Computed values

CsCl-type CoBe | r2SCAN (remark: the magnetic order is undecided) | largest local moment: 0.51 μ_B | spontaneous magnetization: 0.31 T | absolute spin polarisation at the Fermi level: 64 % | energy of the lowest non-ferromagnetic order relative to the ferromagnetic state: 3 meV per magnetic atom
FeCoGa2 [P4/mmm] | OFR2 | magnetic moment per atom: 0.06 μ_B/atom